Simulation summary

Compound & Space group & System & Theory & Remark & Result \\
\hline
B2 AlPt & Pm$\bar{3}$m, #221 & - & v2-sregTM & doubtful & density of states within about 0.4 eV of the Fermi level 0.346 states/eV per atom \\
tetragonal Al$_4$Ag$_3$AuSr$_2$ & P$\bar{4}$m2, #115 & - & HSE06 & - & density of states within about 0.4 eV of the Fermi level 0.407 states/eV per atom \\
tetragonal AuPd$_4$Ba$_2$Ge$_3$ & P$\bar{4}$m2, #115 & - & HISS & - & density of states within about 0.4 eV of the Fermi level 0.388 states/eV per atom \\
trigonal Pt$_2$LaSrP$_2$ & P$\bar{3}$m1, #164 & neutral Vac$_{\mathrm{Pt}}$, simulation box of 24 atoms & PBEsol & - & density of states within about 0.4 eV of the Fermi level 0.315 states/eV per atom \\
orthorhombic Sn$_2$Mg$_2$Sr & Cmme, #67 & Ge$_{\mathrm{Sn}}$ (4-fold site), sublattice concentration 1/12 & r²SCAN & - & density of states within about 0.4 eV of the Fermi level 0.205 states/eV per atom \\
khatyrkite (CuAl$_2$) & - & Ni$_{\mathrm{Al}}$, doped with 3.12% nickel & MN15-L & - & density of states within about 0.4 eV of the Fermi level 0.329 states/eV per atom \\
tetragonal Ga$_3$Zn$_4$Ba$_2$Si & P$\bar{4}$m2, #115 & - & HSE06 & - & density of states within about 0.4 eV of the Fermi level 0.387 states/eV per atom \\
orthorhombic Ni$_7$PtMnPd$_3$ & Pmm2, #25 & - & r²SCAN & - & density of states within about 0.4 eV of the Fermi level 0.960 states/eV per atom; spin polarisation near the Fermi level -67.00 %; largest spin moment on one atom 3.937 μB \\
trigonal NbTi$_2$Zr$_3$N$_6$ & P3m1, #156 & C$_{\mathrm{N}}$ (site 3 of 6), doped with 16.7% carbon & PBEsol & - & density of states within about 0.4 eV of the Fermi level 0.348 states/eV per atom \\
trigonal Mo$_3$V$_8$Hf & P3m1, #156 & - & r²SCAN & - & density of states within about 0.4 eV of the Fermi level 0.743 states/eV per atom \\
tetragonal Hf$_5$Te$_4$ & I4/m, #87 & W$_{\mathrm{Hf}}$ (13-fold site), sublattice concentration 1/15 & r2SCAN+rVV10+SOC & - & density of states within about 0.4 eV of the Fermi level 0.491 states/eV per atom \\
cubic Cu$_4$NiZr & F$\bar{4}$3m, #216 & - & r2SCAN+rVV10 & - & density of states within about 0.4 eV of the Fermi level 0.462 states/eV per atom \\